First-principles data

formula & system & theory & remark & onset of the O K-edge absorption (where the cross-section reaches 0.25 Mb) [eV] & centroid of the O K-edge absorption (over 528 to 548 eV) [eV] & peak energy of the O K-edge absorption (1st of 3 peaks) [eV] & peak energy of the O K-edge absorption (2nd of 3 peaks) [eV] & peak energy of the O K-edge absorption (3rd of 3 peaks) [eV] \\
\hline
a-In–Ga–Zn–O with cation ratio In:Ga:Zn = 1:3:6 & O atom (neighbours Ga at 1.89 Å (which has 4 O), Zn at 2.00 Å (4 O), In at 2.15 Å (5 O), Zn at 2.16 Å (3 O); 2.4 Å from the defect) at an O vacancy (charge 0; the missing O was bonded to 1 Ga and 3 Zn; nearest metals Zn at 1.5 Å, Ga at 2.2 Å, Zn at 2.4 Å, Zn at 2.6 Å and Ga at 3.1 Å), broadened by 1 eV, energy scale aligned to the experimental peak of ZnO & r2SCAN with half a core hole & such values missed their lab check; a learned potential made the glass; it may ionize in a larger cell & 531.30 & 538.59 & 534.1 & 535.3 & 542.2 \\